Computed values

OH-terminated wz-CoO(0001), 5.7 bridge-bonded OH per nm², a model for cobalt's native oxide, bis(ethylcyclopentadienyl)ruthenium adsorbed on a full inhibitor layer of butylphosphonic acid (bound by BuPO3H2 → PC4H10O3* + H*; 2.8 per nm²), 1.40 nm² cell, gas at 10 Pa | transition-state theory on optB88-vdW//r2SCAN+rVV10 (remark: not checked against measurements; this method nearly closes the oxide's gap; with estimated vibrations) | log10 θ_eq of the intact molecule at 250 °C, neglecting reactions -2.7
W(110), with half a layer of O in threefold hollows (2×1), HfCl4 adsorbed on a full inhibitor layer of butanethiol (bound by BuSH → C4H9S* + ½ H2; 5.3 per nm²), 1.70 nm² cell, gas at 10 Pa | transition-state theory on r2SCAN+rVV10 (remark: not checked against measurements; with estimated vibrations) | log10 θ_eq of the intact molecule at 250 °C, neglecting reactions -9.5
clean ruthenium (0001) surface, tricarbonyl(trimethylenemethane)ruthenium adsorbed on a full inhibitor layer of CF3C2H4SH (bound by CF3C2H4SH → C3H4SF3* + ½ H2; 5.7 per nm²), less one molecule per cell,, 1.57 nm² cell, gas at 10 Pa | transition-state theory on optB88-vdW//r2SCAN+rVV10 (remark: not checked against measurements; the reference layer relaxed to a lower form; with estimated vibrations) | log10 θ_eq of the intact molecule at 250 °C, neglecting reactions -6.4
SiO₂(101) (α-cristobalite, NH₂ coverage 4.9 nm⁻²), tricarbonyl(trimethylenemethane)ruthenium adsorbed, 1.63 nm² cell, gas at 10 Pa | transition-state theory on rev-vdW-DF2//r2SCAN+rVV10 (remark: not checked against measurements; the slab has a lower form; the surface is metastable, as it has a lower form) | log10 θ_eq of the intact molecule at 250 °C, neglecting reactions -9.3